Simulation summary

| Crystal | Space group | Case | lab value | Functional | Remark | Result |
|---|---|---|---|---|---|---|
| PtNi3GeSi3 | Pm | +0.5% isotropic strain within the (001) plane | - | DFT (PBE) | - | electronic DOS in a window of about ±0.2 eV centered on the Fermi energy 0.299 states/eV per atom; total energy per atom referenced to zero strain 0.552 meV/atom; half-trace of the in-plane stress tensor (compression negative) 1.248 GPa |
| 4H-zinc monosulfide | - | strained +3% in shear between [11-20] and [1-100] | - | DFT (PBEsol) | - | total energy per atom referenced to zero strain 1.821 meV/atom; τ_shear 1.012 GPa |
| ordered Ge0.25Sn0.75O2 | Pmmm | - | - | DFT (PBEsol) | - | V/N 10.5 Å^3/atom |
| ordered Ta0.5Nb0.5O2 | P21/c | uniaxially strained by +3% along [100] | - | DFT (PBEsol) | - | V/N 11.7 Å^3/atom |
| Hf2ZrNbO8 | P-4m2 | +1.2% biaxial strain in the (001) plane | - | PET-OMat-S (machine-learned potential) | - | total energy per atom referenced to zero strain 5.328 meV/atom; half-trace of the in-plane stress tensor (compression negative) 6.227 GPa |
| Ba2HfReO6 | P4/mmm | - | - | DFT (PBE) | - | cell parameter a 4.109 Å; length of lattice vector c 8.349 Å; calculated density 8.664 g cm⁻³; average nearest-neighbor distance 2.224 Å; d_min(O–first shell) 2.053 Å; largest O–ligand distance in the first coordination shell 2.122 Å |
| rutile (titanium(IV) oxide) | - | +2% [001] uniaxial strain, lateral dimensions fixed | - | Buckingham (force field) | - | lowest zone-center optical phonon frequency (negative if imaginary) 153.3 cm⁻¹ |
| K2PbTiO4 | I-4m2 | - | - | DFT (PBE) | - | heat of formation -1.65 eV per atom |
| Al3AsSb2 | P3m1 | +3% isotropic strain within the (11-20) plane | - | DFT (PBEsol) | doubtful: it includes the strain energy of another functional's geometry | total energy per atom referenced to zero strain 31.04 meV/atom |
| WC (tungsten monocarbide) | P63mc | - | WC (P-6m2): band gap = 0 eV (a metal, no gap) | PW91 | - | theoretical bandgap energy 0.00 eV |
| Sr2TiZrO6 | P4/mmm | - | - | MACE-MPA-0 (machine-learned potential) | - | heat of formation -3.31 eV per atom |
| VPtNi | C2/c | - | - | DFT (PBEsol) | - | heat of formation -0.45 eV per atom |
| rock-salt gallium(III) antimonide | - | - | - | DFT (PBEsol) | - | electronic DOS in a window of about ±0.2 eV centered on the Fermi energy 0.558 states/eV per atom; average vF 11.82 10⁵ m/s |
| CrTiCAs | R3m | - | - | SevenNet-l3i5 (machine-learned potential) | - | heat of formation -0.61 eV per atom |
| wurtzite indium monobismuthide | - | - | InBi (B10 tetragonal, P4/nmm): Debye temperature = 140 K (calorimetric, low-temperature limit) | MACE-MPA-0 (machine-learned potential) | - | C44 11.53 GPa; νH 0.336; longitudinal wave velocity of the polycrystalline aggregate 2.689 km/s; shear sound speed (polycrystalline) 1.337 km/s; elastic-constant Debye temperature TD 131.4 K |
| bcc elemental iron | Im-3m | - | C12 = 134.6 GPa (α), C44 = 118 GPa (single crystal, 300 K), ordered moment = 2.18 μB (for Fe, spin moment, 3d plus 4s, neutron diffraction), Poisson's ratio = 0.28 (α, bcc), longitudinal speed of sound = 5.9 km/s (isotropic material), transverse speed of sound = 3200 m/s | revTPSS | - | C12 176.2 GPa; C44 118.6 GPa; max. atomic spin moment ms 2.122 μ_B; νH 0.309; longitudinal wave velocity of the polycrystalline aggregate 6.499 km/s; shear sound speed (polycrystalline) 3.416 km/s |